DFT-r2SCAN gives Sr2Cu4BiAs3 (space group P-4m2) a worst-axis resistivity scaling figure of merit ρ_0 × λ of 138 ×10⁻¹⁶ Ω m².